Calculated properties

With MACE-MPA-0 (machine-learned potential), we obtain for the (10-10) surface of MoAl5 (space group P6322) (12.7 Å film) a surface energy of 1.94 J/m2.
With SCAN, we obtain for the ordered YSc0.5In0.5N2 (110) surface (space group P4mm) (t_film = 4.7 Å) (remark: doubtful: it includes the strain energy of another functional's geometry) a surface energy of 1.02 J/m2.
Calculations on the In3P2As (100) surface (space group Imm2) (t_film = 8.3 Å) with DFT (LDA) yield a surface energy of 0.72 J/m2.
Calculations on the α-WB (110) surface (t_film = 4.4 Å) with DFT-PBE yield a surface energy of 2.40 J/m2.
Calculations on the (11-20) surface of AlBN2 (space group R3m) (8.5 Å film) with DFT-r2SCAN (remark: doubtful: it includes the strain energy of another functional's geometry) yield a surface energy of 1.37 J/m2.
With r²SCAN+rVV10, we obtain for the Y2O3 (0001) surface (space group R-3c) (t_film = 10.1 Å) a surface energy of 1.77 J/m2. Measurements on Y2O3 (cubic, Ia-3) find a mean surface energy of 1.66 J/m² (surface enthalpy).
With DFT-r2SCAN, we obtain for the Ag (0001) surface (space group R-3m) (t_film = 21.8 Å) (remark: doubtful: it includes the strain energy of another functional's geometry) a surface energy of 0.92 J/m2. In the lab, Ag (Fm-3m) shows a mean surface energy of 1.14 J/m² (crystal-vapor).
With DFT-PBE, we obtain for the (11-20) surface of rhombohedral Sb (space group R-3m) (8.8 Å film) a surface energy of 0.32 J/m2.
With DFT-r2SCAN, we obtain for the β-tin Si (001) surface (space group I41/amd) (t_film = 4.0 Å) (remark: doubtful: it includes the strain energy of another functional's geometry) a surface energy of 0.83 J/m2. Experiment gives Si (Fd-3m) a surface energy of 1.23 J/m² ({111} implied).
With DFT-PBEsol, we obtain for the (11-20) surface of AgCuAl2 (space group P-6m2) (4.3 Å film) a surface energy of 1.29 J/m2.
Calculations on the ordered Mg0.25Hg0.25Zn0.5S (11-20) surface (space group P3m1) (t_film = 9.8 Å) with PET-OMat-S (machine-learned potential) yield a surface energy of 0.30 J/m2.
Calculations on the β-Sn3N4 (0001) surface (space group P63/m) (t_film = 8.7 Å) with PBE+D3 (remark: doubtful: it includes the strain energy of another functional's geometry) yield a surface energy of 1.70 J/m2.
Calculations on the ZnMg5O6 (100) surface (space group C2/m) (t_film = 6.3 Å) with DFT-PBEsol yield a surface energy of 1.00 J/m2.
With DFT-PBE, we obtain for the (11-20) surface of ScAlN2 (space group P-6m2) (5.2 Å film) (remark: doubtful: it includes the strain energy of another functional's geometry) a surface energy of 1.34 J/m2.
With WC, we obtain for the BiS2 (001) surface (space group C2/m) (t_film = 22.0 Å) (remark: doubtful: it includes the strain energy of another functional's geometry) a surface energy of 0.30 J/m2.
With DFT-r2SCAN, we obtain for the (010) surface of Cd3HgZnTe5 (space group Cm) (9.1 Å film) (remark: doubtful: it includes the strain energy of another functional's geometry) a surface energy of 0.23 J/m2.
Calculations on the IrLaP (110) surface (space group I41md) (t_film = 4.4 Å) with PET-OMAD-S (machine-learned potential) yield a surface energy of 1.17 J/m2.
Calculations on the SnTiSr2O6 (100) surface (space group I4/m) (t_film = 8.5 Å) with WC (remark: doubtful: it includes the strain energy of another functional's geometry) yield a surface energy of 1.18 J/m2.
With MACE-MPA-0 (machine-learned potential), we obtain for the Al5Cu2Ag2Ni (010) surface (space group Cm) (t_film = 8.2 Å) a surface energy of 1.13 J/m2.
Calculations on the Ru (0001) surface (t_film = 8.6 Å) with DFT-PBE yield a surface energy of 2.65 J/m2.
Calculations on the (110) surface of IrRh (space group Pmmm) (4.4 Å film) with DFT-PBE yield a surface energy of 2.17 J/m2.
Calculations on the In2CO (11-20) surface (space group P3m1) (t_film = 7.4 Å) with MACE-MPA-0 (machine-learned potential) yield a surface energy of 0.89 J/m2.
Calculations on the ordered In0.8Al0.2P0.4As0.6 (11-20) surface (space group R3m) (t_film = 6.4 Å) with DFT-PBE yield a surface energy of 0.52 J/m2.
Calculations on the (001) surface of TiGeO4 (space group P-421m) (17.6 Å film) with DFT-PBEsol yield a surface energy of 1.98 J/m2.
Calculations on the orthorhombic PtSi (001) surface (space group Pnma) (t_film = 9.0 Å) with MACE-MPA-0 (machine-learned potential) yield a surface energy of 1.38 J/m2.
Calculations on the (100) surface of Ag2InGaSe4 (space group I-4) (6.0 Å film) with DFT-r2SCAN yield a surface energy of 0.59 J/m2.
With DFT-r2SCAN, we obtain for the NiCe2Si3 (11-20) surface (space group P-6m2) (t_film = 8.1 Å) (remark: doubtful: it includes the strain energy of another functional's geometry) a surface energy of 1.46 J/m2.
With DFT-PBE, we obtain for the (11-20) surface of wurtzite AlN (space group P63mc) (4.7 Å film) a surface energy of 2.29 J/m2.
Calculations on the NbAs (110) surface (space group I41md) (t_film = 6.1 Å) with DFT-PBE (remark: doubtful: it includes the strain energy of another functional's geometry) yield a surface energy of 1.78 J/m2.
Calculations on the ordered ZrSi0.5Ge0.5 (100) surface (space group Pmn21) (t_film = 9.6 Å) with PET-MAD-S 1.6 (machine-learned potential) yield a surface energy of 1.77 J/m2.
Calculations on the ordered TiSi0.5Ge0.5 (100) surface (space group C2/m) (t_film = 6.5 Å) with DFT-PBE (remark: doubtful: it includes the strain energy of another functional's geometry) yield a surface energy of 0.98 J/m2.
With DFT-PBE, we obtain for the ordered CdS0.25Se0.25Te0.5 (010) surface (space group Cm) (t_film = 6.6 Å) (remark: doubtful: it includes the strain energy of another functional's geometry) a surface energy of 0.23 J/m2.